crystal, space group, system, method, mean nearest-neighbor separation [angstrom], thickness excluding van der Waals radii [angstrom], average spacing between neighboring layers [angstrom]
WSSe, R3m, "sheet, 2 layers", PBE+D3(BJ), 2.454, 9.524, 6.262